Mg(H2PO2)2·6H2O in P4_2/nmc was studied in r²SCAN+rVV10, where its distance to the next valence band equals 0.00 eV.

Within r2SCAN, Na2SeO4 in Cmcm is found to have a distance to the next valence band of 0.19 eV.

Sr2O(CN2) in R-3m was studied in r2SCAN, where its distance to the next valence band equals 0.00 eV.

Ba2BiAlS5 in Pnma was studied in r²SCAN+rVV10, where its distance to the next valence band equals 0.00 eV.

NaTlAl2Cl8 in R-3 was studied in r²SCAN+rVV10, where its distance to the next valence band equals 0.00 eV.

NaPr(SeO4)2 in P-1 was studied in r2SCAN, where its distance to the next valence band equals 0.06 eV.

Within r2SCAN, Na5Tm4Si4O16F in I-4 is found to have a distance to the next valence band of 0.00 eV.

Within r²SCAN+rVV10, Tl4ThTe4 in C2/m is found to have a distance to the next valence band of 0.16 eV.

Within r2SCAN, InBS2 in R-3m is found to have a distance to the next valence band of 0.04 eV.

Within r2SCAN, MgZrTeO6 in P-31c is found to have a distance to the next valence band of 0.00 eV.

Tl2UO4 in I4/mmm was studied in r2SCAN, where its distance to the next valence band equals 0.84 eV.

Within r2SCAN, LaS2 in Pnma is found to have a distance to the next valence band of 0.00 eV.

Within r2SCAN, Ba2ZnTeO6 in Fm-3m is found to have a distance to the next valence band of 0.00 eV.

Within r²SCAN+rVV10, Li4PrEr3Te8 in R-3m is found to have a distance to the next valence band of 0.00 eV.

BaHgSiS4 in Ama2 was studied in r²SCAN+rVV10, where its distance to the next valence band equals 0.00 eV.

Within r2SCAN, Pb2PdO6 in Pnnm is found to have a distance to the next valence band of 0.00 eV.

Within r2SCAN, Li2BaMg(PO4)2 in P-3 is found to have a distance to the next valence band of 0.00 eV.

Within r2SCAN, Ag3VS4 in C2/c is found to have a distance to the next valence band of 0.16 eV.

Within r²SCAN+rVV10, K5AgBi2 in R-3m is found to have a distance to the next valence band of 0.00 eV.

BaAc2PtO5 in P4/mbm was studied in r2SCAN, where its distance to the next valence band equals 0.00 eV.

Li4SiO4 in Cmcm was studied in r2SCAN, where its distance to the next valence band equals 0.02 eV.

ordered Sn0.5Si0.5F3 in C2/c was studied in r2SCAN, where its distance to the next valence band equals 0.00 eV.

Within r²SCAN+rVV10, C10H14Cl6N4Sn in P-1 is found to have a distance to the next valence band of 0.01 eV.

Within r2SCAN, La2Pt2O5 in P4_2/m is found to have a distance to the next valence band of 0.02 eV.